Relaxed structures from a DFT study of interstitial H near the interface of Al2O3 on Si(001)

They can include metastable forms and reference structures, such as a clean host or a free molecule. Learned potentials proposed many of the starting structures, and made any amorphous part.

A periodic cell (Al108H9O186Si208, charge -1), relaxed in HSE06:
511
Lattice="10.8885 10.8885 0 -10.8885 10.8885 0 0.0498 0.3116 31.9149" pbc="T T T"
O 1.418 4.23 0.086
O -6.868 7.094 0.126
O 4.017 7.094 0.126
O 1.42 15.118 0.085
Si 0.216 5.293 0.546
Si -5.794 5.924 0.539
Si 5.094 5.927 0.539
Si -4.888 10.427 0.51
Si 5.998 10.428 0.508
Si 0.217 16.182 0.543
Si -2.52 2.586 0.553
Si -2.519 13.475 0.554
Si -0.197 0.463 0.684
Si 2.538 3.185 0.724
Si -7.865 8.249 0.728
Si 3.022 8.25 0.73
Si -3.16 8.772 0.667
Si 7.727 8.774 0.665
Si -0.197 11.35 0.685
Si 2.539 14.073 0.724
Si 1.366 6.96 1.819
Si 6.787 6.982 1.849
Si -4.019 12.23 1.842
Si 6.869 12.229 1.842
Si 1.368 17.849 1.817
Si -1.343 4.172 1.893
Si -4.101 6.98 1.851
Si -1.399 9.715 1.894
Si 9.489 9.716 1.891
Si -1.341 15.062 1.891
Si 1.414 1.554 1.988
Si 4.095 4.344 1.985
Si -6.59 9.674 2.005
Si 4.298 9.674 2.005
Si 1.414 12.442 1.988
Si 4.096 15.232 1.986
Si -2.7 5.601 3.179
Si 0.027 8.325 3.184
Si -8.052 11.045 3.247
Si 2.836 11.044 3.247
Si -5.377 13.732 3.155
Si 5.513 13.732 3.156
Si -2.7 16.49 3.175
Si 0.028 19.215 3.18
Si -0.008 2.866 3.341
Si 2.699 5.663 3.319
Si -0.008 13.755 3.34
Si 2.7 16.552 3.319
Si -5.357 8.273 3.385
Si 5.531 8.273 3.384
Si -2.687 11.037 3.36
Si 8.202 11.036 3.359
Si -4.042 15.112 4.549
Si -4.042 4.222 4.553
Si -1.339 6.968 4.568
Si -9.475 9.679 4.561
Si 1.414 9.678 4.562
Si -6.737 12.434 4.602
Si 4.152 12.433 4.602
Si -1.339 17.858 4.561
Si -1.333 1.51 4.699
Si 1.374 4.255 4.652
Si -6.792 6.964 4.683
Si 4.096 6.964 4.682
Si -4.013 9.65 4.711
Si 6.875 9.65 4.71
Si -1.332 12.399 4.699
Si 1.375 15.144 4.652
Si 0.07 0.134 5.973
Si -2.703 2.903 5.993
Si 2.767 2.882 5.972
Si -5.401 5.568 5.959
Si 0.016 5.625 5.981
Si 5.486 5.567 5.956
Si -8.145 8.346 5.992
Si -2.647 8.293 6.021
Si 2.743 8.344 5.993
Si 8.243 8.291 6.017
Si 0.069 11.021 5.973
Si -5.403 11.058 5.994
Si 5.485 11.056 5.994
Si -2.705 13.793 5.989
Si 2.767 13.77 5.971
Si 0.014 16.517 5.974
Si 1.412 1.509 7.337
Si 4.129 4.234 7.329
Si -1.332 4.257 7.347
Si -4.043 6.93 7.339
Si 6.844 6.93 7.335
Si 1.393 6.975 7.348
Si -6.777 9.696 7.348
Si -1.282 9.675 7.347
Si 4.111 9.695 7.347
Si 9.605 9.673 7.343
Si 1.413 12.395 7.335
Si -1.333 15.15 7.338
Si 4.129 15.121 7.329
Si 1.391 17.864 7.343
Si -4.044 12.419 7.356
Si 6.844 12.416 7.358
Si 0.035 2.875 8.692
Si -2.678 5.604 8.722
Si 2.778 5.6 8.685
Si -5.402 8.319 8.689
Si 0.055 8.335 8.722
Si 5.485 8.315 8.686
Si -8.133 11.041 8.716
Si -2.652 11.049 8.688
Si 2.754 11.036 8.716
Si 8.236 11.041 8.689
Si -5.414 13.78 8.704
Si 0.03 13.764 8.68
Si 5.475 13.78 8.705
Si -2.683 16.488 8.716
Si 2.772 16.489 8.68
Si 0.054 19.223 8.719
Si 1.404 4.246 10.035
Si -4.012 9.678 10.035
Si 6.869 9.677 10.036
Si -6.767 12.408 10.044
Si 4.12 12.407 10.04
Si 1.401 15.126 10.024
Si -1.317 1.513 10.082
Si -4.04 4.237 10.066
Si -6.755 6.949 10.058
Si -1.32 6.991 10.061
Si 4.137 6.952 10.064
Si -9.492 9.687 10.095
Si 1.4 9.684 10.1
Si -1.309 12.406 10.079
Si -4.039 15.122 10.067
Si -1.326 17.879 10.052
Si -2.706 2.865 11.436
Si 2.747 2.861 11.39
Si -5.356 5.623 11.432
Si 0.063 5.637 11.381
Si -8.124 8.301 11.418
Si 2.76 8.29 11.426
Si 8.213 8.333 11.442
Si -2.658 8.352 11.441
Si -5.36 11.071 11.365
Si 5.527 11.076 11.367
Si -2.709 13.747 11.436
Si 2.741 13.746 11.385
Si -5.351 16.507 11.435
Si 0.04 16.506 11.363
Si 0.032 0.153 11.477
Si 0.024 11.036 11.472
Si -1.342 4.302 12.69
Si -6.699 9.69 12.669
Si 4.184 9.693 12.662
Si -6.724 15.081 12.693
Si 4.158 15.076 12.684
Si -1.347 15.179 12.701
Si 1.403 1.535 12.815
Si -3.982 6.985 12.822
Si 1.354 6.988 12.811
Si -4.046 12.368 12.84
Si 1.407 12.408 12.805
Si 6.826 12.394 12.836
Si 1.373 17.831 12.77
Si -3.984 17.859 12.848
Si -1.312 9.664 12.866
Si 9.521 9.7 12.851
Si 2.821 5.545 13.988
Si 2.807 16.412 13.991
Si -0.042 2.967 14.063
Si -5.359 8.419 14.098
Si 5.529 8.429 14.095
Si -8.027 10.997 14.053
Si 2.852 10.982 14.058
Si -0.052 13.825 14.055
Si -2.655 5.555 14.177
Si -5.432 13.758 14.161
Si 5.434 13.768 14.174
Si -2.609 16.462 14.22
Si -0.011 19.175 14.16
Si -0.116 8.185 14.256
Si -2.716 11.017 14.266
Si 8.155 11.062 14.275
Si -6.754 6.97 15.239
Si 4.158 6.977 15.256
Si 1.409 9.636 15.294
Si 1.474 4.199 15.355
Si -9.445 9.678 15.357
Si 1.439 15.077 15.351
Si -1.391 1.686 15.523
Si -6.772 12.357 15.548
Si 4.097 12.36 15.536
Si -1.385 12.533 15.521
Si -4.049 15.088 15.528
Si 6.821 15.097 15.524
Si -4.089 9.652 15.709
Si 6.774 9.695 15.7
Si -1.287 17.833 15.675
Si -1.525 6.505 16.021
Si 0.471 0.619 16.39
Si 0.486 11.47 16.372
Si 2.157 13.167 16.546
Si -5.268 5.878 16.65
Si 5.702 5.913 16.637
Si 2.673 8.161 16.593
Si -8.714 13.174 16.551
Si 2.672 19.023 16.61
Si 0.563 5.799 16.779
Si 0.522 16.691 16.752
H -2.163 5.342 16.863
Si -2.93 13.611 17.037
Si 7.945 13.651 17.039
Si -2.911 19.002 17.015
O 1.587 7.038 17.14
Si -3 8.023 17.092
Si -5.27 11.298 17.072
Si 5.601 11.333 17.071
O 1.567 17.908 17.147
O -4.034 17.813 17.281
O -4.247 6.954 17.397
O -3.912 12.262 17.497
O 6.976 12.27 17.491
H 4.785 16.148 17.7
H 4.93 5.36 17.767
O -7.308 8.706 17.803
O 3.586 8.732 17.789
H -10.71 11.208 17.823
H 0.184 11.194 17.81
O 2.197 2.349 18.218
O 0.529 5.036 18.236
O 2.171 13.245 18.211
O 0.442 15.931 18.205
O -2.458 8.728 18.441
O 8.521 8.764 18.385
O -2.635 3.304 18.506
O -2.627 14.224 18.476
O -5.668 11.249 18.715
O 5.2 11.28 18.707
Al 1.073 14.507 19.237
Al 1.114 3.614 19.258
O -9.39 10.027 19.302
O 1.485 10.026 19.303
Al -9.266 11.737 19.275
Al 1.606 11.736 19.267
Al 3.718 8.278 19.443
Al -3.861 11.774 19.396
Al 7.04 11.798 19.379
Al -7.187 8.288 19.468
O 2.545 4.649 19.634
O 5.414 7.602 19.63
O -2.109 11.48 19.606
O 8.792 11.498 19.604
O 2.508 15.552 19.6
O 0.364 2.049 19.688
O -5.509 7.612 19.682
O 0.343 12.936 19.681
Al 1.158 16.927 19.747
Al 1.181 6.029 19.765
O -5.43 15.565 19.845
O 5.431 15.588 19.825
O -2.968 5.613 19.869
Al 8.645 9.642 19.922
O -2.966 16.499 19.859
Al -4.627 6.165 20.039
O 2.25 7.47 20.005
Al -2.263 9.623 19.954
O 2.231 18.36 20.009
O -0.19 7.183 20.108
Al -3.289 14.661 20.139
Al -4.622 17.045 20.051
O -0.203 18.082 20.095
Al -3.278 3.775 20.151
O 6.907 10.179 20.296
O -4.318 13.162 20.324
O 6.57 13.172 20.326
Al 0.85 8.766 20.357
O -3.993 10.183 20.362
Al -6.425 11.12 20.402
Al 4.456 11.119 20.387
Al 0.847 19.66 20.358
O -7.972 11.958 20.486
O 2.904 11.951 20.478
Al -1.048 1.608 20.62
Al 3.944 4.413 20.604
O 0.319 4.651 20.597
Al -1.061 12.486 20.62
Al 3.917 15.312 20.574
O 0.289 15.55 20.573
Al -1.771 6.634 20.704
O -6.625 9.435 20.698
O 4.286 9.425 20.668
Al -1.775 17.522 20.697
O -0.729 9.604 20.815
O -0.727 20.502 20.81
Al 6.015 8.744 20.947
Al -4.898 8.739 20.986
O -2.818 8.102 21.101
O -2.822 18.996 21.074
O -1.822 3.131 21.16
O -1.832 14.013 21.15
O 4.142 13.919 21.63
O -6.736 13.913 21.658
O -4.757 6.574 21.809
O 6.127 6.579 21.805
O -5.676 11.618 21.945
O 5.217 11.616 21.925
O -0.277 0.922 22.038
O 3.43 5.481 22.029
O -0.283 11.806 22.037
Al 2.83 12.774 22.046
O 3.418 16.372 22.011
Al -0.455 4.437 22.143
O 1.373 9.188 22.117
Al -8.045 12.763 22.065
Al -5.026 13.373 22.081
Al 5.854 13.378 22.067
O -3.954 14.926 22.065
O 6.934 14.928 22.061
Al -0.458 15.327 22.131
O 1.368 20.078 22.117
O -1.795 5.691 22.233
O -1.803 16.58 22.226
O 1.56 3.078 22.41
O 1.547 13.981 22.386
Al -0.243 10.023 22.516
Al -0.246 20.916 22.515
O -4.687 9.125 22.75
O 6.209 9.133 22.72
Al 4.672 6.458 22.766
Al 4.667 17.341 22.756
Al -2.677 8.427 22.895
Al 8.202 8.435 22.876
Al -4.224 10.917 22.909
Al 6.661 10.925 22.904
O -3.518 12.543 22.917
O 7.363 12.549 22.916
Al -2.556 3.108 22.962
Al 2.186 4.623 22.98
Al -2.556 13.995 22.959
Al 2.178 15.519 22.971
O 0.723 16.48 23.048
Al -3.663 5.565 23.096
O 0.731 5.585 23.064
Al -3.658 16.453 23.096
O -0.89 8.291 23.193
O -0.899 19.182 23.179
O -6.904 7.952 23.256
O 3.988 7.958 23.256
O -2.547 10.197 23.263
O 8.339 10.204 23.255
O -8.705 11.733 23.32
O 2.177 11.753 23.311
O -0.809 3.16 23.43
Al 2.427 8.749 23.407
Al -8.462 8.751 23.405
O -0.809 14.051 23.419
Al 0.445 1.803 23.489
Al 0.443 12.696 23.481
Al 0.023 6.975 23.945
Al 0.017 17.868 23.936
O -3.228 7.136 23.966
O -5.582 13.614 23.988
O 5.289 13.612 23.973
O -5.39 16.453 24.007
O 5.489 16.45 24.002
O -3.232 18.033 23.954
O -0.136 10.804 24.241
O -0.143 21.695 24.24
O -2.918 4.342 24.304
Al -5.908 9.162 24.281
Al 4.979 9.169 24.272
O -2.914 15.231 24.302
O 2.986 15.031 24.445
O 2.997 4.142 24.456
O -5.162 10.813 24.502
O 5.724 10.816 24.491
O 1.474 7.819 24.575
O 1.467 18.71 24.568
O -7.695 9.72 24.741
O 3.193 9.734 24.726
Al -6.126 15.087 24.716
Al 4.752 15.085 24.708
Al -1.749 10.463 24.838
Al 9.133 10.466 24.832
Al -8.746 11.314 25.077
Al 2.134 11.316 25.068
Al -5.803 12.299 25.095
Al 5.077 12.3 25.086
O 1.056 2.043 25.278
O 1.048 12.936 25.273
O -0.615 6.142 25.361
O -0.615 17.031 25.354
Al -2.006 5.059 25.588
Al -3.485 7.671 25.65
Al 7.402 7.675 25.64
O 5.715 8.288 25.643
Al -2.005 15.948 25.587
O -5.173 8.282 25.651
O -2.325 9.03 25.705
O 8.561 9.032 25.7
O -7.437 12.439 25.676
O 3.443 12.441 25.671
Al 2.342 3.125 25.845
Al 2.335 14.016 25.84
Al 2.013 8.436 26.189
O -2.342 11.468 26.192
O 8.54 11.47 26.188
Al 2.016 19.327 26.181
O -3.151 6.094 26.446
O -9.448 10.219 26.44
O 1.442 10.218 26.44
O -3.151 16.987 26.439
O -6.369 15.225 26.493
O 4.512 15.223 26.485
O 1.862 4.872 26.625
O -5.012 12.882 26.579
O 5.871 12.883 26.569
O 1.86 15.763 26.617
O -1.012 4.218 26.811
O 3.48 7.428 26.755
O -1.011 15.108 26.809
O 3.479 18.316 26.756
Al 0.285 5.744 26.922
Al 0.286 16.636 26.918
Al 3.425 5.697 27.065
Al 3.421 16.584 27.062
O 0.81 7.517 27.18
Al -3.528 12.244 27.191
Al 7.354 12.246 27.185
O 0.812 18.408 27.174
Al -5.688 8.107 27.422
Al 5.203 8.11 27.418
Al -2.653 9.75 27.358
Al 8.233 9.752 27.353
O -3.633 8.283 27.675
O 7.253 8.286 27.671
Al -10.47 10.859 27.749
Al 0.42 10.858 27.75
Al -6.14 13.749 27.694
Al 4.743 13.748 27.687
O -8.11 13.75 27.712
O 2.772 13.751 27.709
O -0.944 9.723 27.95
O -0.946 20.614 27.945
Al -1.214 2.978 27.995
Al -1.211 13.868 27.994
Al -3.262 6.587 28.168
O -3.823 10.878 28.233
O 7.061 10.88 28.229
O -2.919 13.531 28.174
O 7.965 13.531 28.172
Al -3.261 17.477 28.162
O -0.266 1.522 28.329
O -5.223 6.536 28.263
O 5.666 6.537 28.259
O -0.263 12.411 28.329
O -6.187 9.419 28.388
O 4.701 9.419 28.386
O -1.447 6.894 28.539
Al -0.238 8.135 28.476
O -1.445 17.784 28.532
Al -0.238 19.026 28.469
O 0.51 5.237 28.686
O 0.512 16.126 28.682
Al 1.913 4.201 28.774
O 3.338 5.267 28.837
O -6.441 12.239 28.8
O 4.445 12.239 28.794
Al 1.912 15.088 28.775
O 3.336 16.154 28.833
O -9.082 10.953 28.94
O 1.806 10.951 28.94
Al 2.717 12.436 28.95
Al -8.169 12.436 28.953
O -5.265 14.665 28.966
O 5.62 14.663 28.961
Al -5.422 10.744 29.137
Al 5.464 10.745 29.135
O -2.917 5.224 29.29
O -2.915 16.116 29.285
Al 5.016 5.398 29.42
Al 5.013 16.284 29.419
Al -3.581 14.527 29.533
Al 7.303 14.524 29.533
Al -1.068 5.413 29.623
Al -1.066 16.305 29.62
O -0.987 3.513 29.678
O -0.984 14.403 29.678
O 1.653 2.723 29.848
O 1.654 13.61 29.849
O 0.564 8.61 29.872
O 0.563 19.501 29.867
Al -0.016 2.092 30.17
Al -0.016 12.981 30.171
Al -9.485 9.957 30.382
Al 1.403 9.957 30.384
O -5.176 10.902 30.854
O 5.71 10.904 30.852
O -10.478 11.348 31.039
O 0.41 11.347 31.04
O -5.37 16.462 31.039
O 5.515 16.457 31.039
O -0.602 6.006 31.179
H -2.687 8.706 31.201
H 8.2 8.707 31.199
O -3.345 14.062 31.16
O 7.541 14.057 31.159
O -0.599 16.896 31.176
O -8.286 9.61 31.518
O 2.602 9.613 31.521
H -7.514 13.746 31.549
H 3.376 13.747 31.55
O -1.097 2.005 31.889
O -1.097 12.893 31.889
